At the DFT-PBEsol level, Ru substituting for Nb in Sr2AlNbO6 (space group Fm-3m) (1 in 4) shows an energy of substitution of 6.8 eV. At the DFT-HSE06 level, a (110)-oriented surface of Al5 Ni4 Ti1 (space group P4/mmm, tetragonal) (8.1 Å thick layer) shows a computed VBM–CBM gap of 0.0 eV. At the PET-OMat-S (machine-learned potential) level, Zn substituting for Au in L12 AuCu3 (space group Pm-3m) (1 in 8) shows an energy of substitution of 0.0 eV. At the DFT-HSE06 level, FeNi2S4 (space group I41/amd) shows an average DOS within approximately ±0.4 eV of the Fermi level of 0.412 states/eV per atom. According to rMS-RPBEl, a (10$\bar{1}$1)-oriented surface of C1 Hf2 N4 (space group P$\bar{3}$m1, trigonal) (14.2 Å thick layer) has an ionisation energy of 5.4 eV. According to DFT (LDA), Si substituting for Ge (site 1 of 5) in Ti4GaGe7 (space group C2) (1 in 28) has an average DOS within approximately ±0.4 eV of the Fermi level of 0.299 states/eV per atom. At the DFT-HSE06 level, a (010)-oriented surface of Pt3 Si1 (space group C2/m, monoclinic) (3.9 Å thick layer) shows a computed VBM–CBM gap of 0.0 eV. At the DFT-HSE06 level, a (110)-oriented surface of Cr1 F6 Na1 Rb2 (space group Fm$\bar{3}$m, cubic) (8.9 Å thick layer) shows a ⟨d$_{NN}$⟩ of 2.123 Å, a film thickness t from the outermost nuclear positions of 8.493 Å and a shortest interatomic distance of 1.858 Å.